Computed values

With HISS, we obtain for one N atom replacing one O atom in amorphous Ga-Zn oxide (Ga:Zn atomic ratio 1:1) (at an O site originally bonded to Ga at 1.85 Å, Ga at 1.89 Å, Zn at 2.12 Å, Zn at 2.25 Å) (remark: a learned potential made the glass; not checked against measurements, and a related check on crystals missed; one site in one model) a reaction energy of filling the O vacancy (negative if favourable) (from ½N2, charge 0 when empty and -1 when filled, Fermi level at the conduction band minimum) of -1.12 eV and a reaction energy of filling the O vacancy (negative if favourable) (from ½N2, charge +2 when empty and -1 when filled, Fermi level at the conduction band minimum) of -2.88 eV.
With hybrid DFT (HSE06), we obtain for one Cl atom replacing one O atom in amorphous Ga-Zn oxide (Ga:Zn atomic ratio 1:2) (at an O site originally bonded to Ga at 1.86 Å, Ga at 1.88 Å, Zn at 1.96 Å) (remark: a learned potential made the glass; not checked against measurements; one site in one model; includes a lasting rearrangement of the glass) a reaction energy of filling the O vacancy (negative if favourable) (from ½Cl2, charge 0 when empty and +1 when filled, Fermi level at the conduction band minimum) of -1.72 eV and a reaction energy of filling the O vacancy (negative if favourable) (from ½Cl2, charge +2 when empty and +1 when filled, Fermi level at the conduction band minimum) of -2.78 eV.